Relaxed structures from a DFT study of a free-standing 1.14 nm thick (110) film of Cu (Fm-3m); 9 atomic layers, with 5.5 N atoms/nm² adsorbed in an ordered layer on the top face

They can include metastable forms, forms that only their symmetry keeps from distorting, and reference structures, such as a clean host or a free molecule. Many lattices were held, and may come from another functional.

A film (18 Cu and 1 N atoms), relaxed in PBEsol:
19
Lattice="2.5284 3.5756 0 -2.5284 3.5756 0 0 0 25.1" pbc="T T F"
Cu 0.019 3.521 7.651
Cu 0.021 7.097 7.651
Cu -1.24 5.307 8.792
Cu 1.288 5.311 8.791
Cu 0.037 3.521 10.097
Cu 0.032 7.097 10.097
Cu -1.218 1.738 11.343
Cu -1.218 5.305 11.344
Cu -2.472 3.523 12.611
Cu 0.064 3.522 12.61
Cu -1.191 1.737 13.874
Cu -1.191 5.303 13.868
Cu -2.448 3.51 15.133
Cu 0.089 3.51 15.132
Cu -1.172 1.763 16.39
Cu -1.172 5.268 16.379
Cu -2.422 3.47 17.723
Cu 0.091 3.471 17.722
N 1.364 4.78 18.177

A film (18 Cu and 1 N atoms), relaxed in PBEsol:
19
Lattice="2.5284 3.5756 0 -2.5284 3.5756 0 0 0 25.1" pbc="T T F"
Cu -0.007 3.591 7.609
Cu 2.521 3.578 7.609
Cu -1.27 1.797 8.748
Cu 1.256 1.797 8.748
Cu -0.007 0.01 10.059
Cu -0.007 3.584 10.059
Cu 1.263 1.797 11.302
Cu 1.251 5.373 11.302
Cu -0.007 0.012 12.574
Cu -0.007 3.582 12.574
Cu -1.27 1.797 13.836
Cu 1.256 1.797 13.836
Cu -0.007 3.608 15.076
Cu -0.007 7.137 15.076
Cu -1.249 5.373 16.404
Cu 1.235 5.373 16.404
Cu -0.007 3.624 17.621
Cu -0.007 7.121 17.621
N -0.007 1.797 17.866

A film (18 Cu and 1 N atoms), relaxed in r2SCAN:
19
Lattice="2.5284 3.5756 0 -2.5284 3.5756 0 0 0 25.1" pbc="T T F"
Cu -0.007 0.01 7.575
Cu -0.007 3.584 7.575
Cu 1.261 1.797 8.72
Cu 1.253 5.373 8.72
Cu -0.007 0.019 10.041
Cu -0.007 3.575 10.041
Cu 1.269 1.797 11.291
Cu 1.245 5.373 11.291
Cu -0.007 0.018 12.574
Cu -0.007 3.576 12.574
Cu 1.257 1.797 13.842
Cu 1.257 5.373 13.842
Cu -0.007 3.609 15.091
Cu -0.007 7.136 15.091
Cu -1.248 5.373 16.421
Cu 1.234 5.373 16.421
Cu -0.007 3.634 17.662
Cu -0.007 7.111 17.662
N -0.007 1.797 17.889

A film (18 Cu and 1 N atoms), relaxed in PBEsol:
19
Lattice="2.5284 3.5756 0 -2.5284 3.5756 0 0 0 25.1" pbc="T T F"
Cu -0.001 3.542 7.591
Cu -0.002 7.118 7.591
Cu -1.266 5.327 8.73
Cu 1.263 5.334 8.732
Cu 0.002 3.543 10.036
Cu -0.005 7.118 10.036
Cu -1.266 5.325 11.282
Cu 1.263 5.336 11.285
Cu 0.003 3.543 12.55
Cu -0.006 7.119 12.55
Cu -1.266 5.328 13.814
Cu 1.263 5.34 13.809
Cu 0.004 3.558 15.073
Cu -0.007 7.134 15.073
Cu -1.266 1.804 16.32
Cu -1.266 5.307 16.33
Cu 0.005 0.027 17.663
Cu -0.008 3.602 17.663
N 1.263 2.292 18.116

A film (18 Cu and 1 N atoms), relaxed in r2SCAN:
19
Lattice="2.5284 3.5756 0 -2.5284 3.5756 0 0 0 25.1" pbc="T T F"
Cu -0.003 3.539 7.558
Cu -0.001 7.114 7.558
Cu -1.266 5.326 8.7
Cu 1.263 5.328 8.702
Cu 0 3.539 10.015
Cu -0.004 7.115 10.015
Cu -1.266 5.324 11.269
Cu 1.263 5.331 11.273
Cu 0.001 3.541 12.544
Cu -0.004 7.117 12.544
Cu -1.266 5.329 13.816
Cu 1.263 5.339 13.818
Cu 0.005 3.564 15.086
Cu 2.52 3.564 15.086
Cu -1.266 1.82 16.343
Cu -1.266 5.318 16.335
Cu 0.001 0.042 17.724
Cu -0.004 3.618 17.724
N 1.263 2.255 18.138
